Computed values

formula & system & method & remark & result \\
\hline
gaseous Co(CO)(NO)(OH2) & name: aqua(carbonyl)(nitrosyl)cobalt & B2GP-PLYP-D3(BJ)//ωB97X-D3(BJ) & not checked against measurements & vertical ionization potential 7.31 eV; electron affinity (vertical) -0.09 eV; adiabatic electron affinity EA_ad (anion fragments into a weakly bound complex) 1.29 eV \\
gaseous WHCl2 & name: dichlorohydridotungsten & r²SCAN-D4//ωB97X-D3(BJ) & not checked against measurements & vertical ionization potential 8.26 eV; adiabatic ionization energy (AIE) 8.00 eV; electron affinity (vertical) 1.43 eV; adiabatic EA 1.75 eV; vertical detachment energy (VDE) of the anion 2.22 eV \\
gaseous InMe(OSiMe3) & name: methyl(trimethylsiloxo)indium & PBE0-D3(BJ)//ωB97X-D3(BJ) & not checked against measurements & vertical ionization potential 7.46 eV; adiabatic ionization energy (AIE) 6.39 eV; electron affinity (vertical) 1.39 eV; adiabatic EA 1.83 eV; vertical detachment energy (VDE) of the anion 2.16 eV \\
gaseous CHF2 & name: difluoromethyl radical & PBE0-D3(BJ)//ωB97X-D3(BJ) & not checked against measurements & vertical ionization potential 10.18 eV; vertical detachment energy (VDE) of the anion 1.58 eV \\